DFT (PBEsol) run on tungsten disilicide (space group I4/mmm, #139), randomly placed Si vacancies, c = 12.2/100 per lattice site, or 18% relative to Si sites only (remark: a cell changed shape, which a film might not allow) finished: shortest distance from W to the nearest W = 2.52 Å, shortest distance from W to the nearest Si = 2.47 Å, shortest distance from Si to the nearest Si = 2.44 Å
DFT (PBEsol) run on Al5W (space group P6_322, #182), antisite disorder, long-range order parameter S = -0.01, with 1 fully ordered and 0 fully disordered (remark: a cell changed shape, which a film might not allow) finished: shortest distance from W to the nearest W = 2.64 Å, shortest distance from W to the nearest Al = 2.62 Å, shortest distance from Al to the nearest Al = 2.60 Å